Simulation summary

compound  case  theory  remark  result
gaseous Mo(OC6H5)(OH)Cl4  -  ωB97X-D3(BJ)  -  dipole moment 3.42 D
gaseous RuH(cyclo[NSiH2NHSiH2])(chd)(CO)2  chd: 1,3-cyclohexadiene  ωB97X-D3(BJ)  -  dipole moment 5.35 D
gaseous MoH((CH3)3CNH)Cp2  -  ωB97X-D3(BJ)  -  dipole moment 2.03 D
gaseous LaPhCl2  name: dichloro(phenyl)lanthanum  ωB97M-V without VV10//ωB97X-D3(BJ)  -  dipole moment 4.49 D
gaseous Ru(C17H29)(CO)2H (C17H29 has SMILES CC(C)c1c[c-](C(C)C)c(C(C)C)c1C(C)C)  from the crystal with space group C2/c, 4 formula units per primitive cell, an ordered model of a disordered crystal  rev-vdW-DF2  -  dipole moment 5.07 D; lowest ω_harm 30 1/cm; average Ru–C bond length 2.162 Å
gaseous Hf(CH2SiH2CH2SiH2(cyclo[CHCHCHCHCH]))(N(CH3)2)3  -  ωB97X-D3(BJ)  -  dipole moment 2.42 D
gaseous FeC15H38N4Si2, the monomer of Fe2(C9H20N3)2(hmds)2 (C9H20N3 has SMILES CCN(CC)C(=[N-])N(CC)CC)  from the crystal with space group P-1, 2 formula units per primitive cell  rev-vdW-DF2  the crystal's bond lengths may be wrong, to judge by measurements  dipole moment 4.06 D
gaseous Cr(C5H7O3)3 (C5H7O3 has SMILES COC(=O)C=C(C)[O-])  corresponding to a hypothetical crystal of space group P-1 with a primitive cell of 2 formula units, packed as in the Al analogue  rev-vdW-DF2  -  dipole moment 2.42 D; lowest ω_harm 11 1/cm; average Cr–O bond length 1.961 Å
gaseous Fe(C13H15N2)2 (C13H15N2 has SMILES CC(C)(C)[N-]c1cccc2cccnc12)  from the crystal with space group C2/c, 4 formula units per primitive cell  rev-vdW-DF2  -  dipole moment 0.55 D; average Fe–N bond length 1.986 Å
gaseous MoO(GeH2Cl)Cl3  -  ωB97X-D3(BJ)  -  dipole moment 0.82 D
gaseous IrH(SiHCl2)(acac)(cod)  acac: acetylacetonate, cod: 1,5-cyclooctadiene  ωB97X-D3(BJ)  -  dipole moment 5.43 D
gaseous BMe2(CH2Ph)  name: (benzyl)dimethylborane  ωB97M-V without VV10//ωB97X-D3(BJ)  -  dipole moment 0.56 D
gaseous SiH2(N(CH3)2)(OH)  -  ωB97X-D3(BJ)  -  dipole moment 2.10 D
gaseous WO(CH3O)2Cl2  -  ωB97X-D3(BJ)  -  dipole moment 3.26 D
gaseous CoH(iPr-amd)  name: (N,N'-diisopropylacetamidinato)hydridocobalt  ωB97M-V without VV10//ωB97X-D3(BJ)  -  dipole moment 4.10 D
gaseous Sc(C12H19N2)3 (C12H19N2 has SMILES CC(C)N=C(C#CC1CC1)[N-]C(C)C)  from the crystal with space group P-1, 2 formula units per primitive cell, hypothetical packing copied from the Ho analogue, an ordered model of a disordered crystal  rev-vdW-DF2  -  dipole moment 1.46 D; average Sc–N bond length 2.214 Å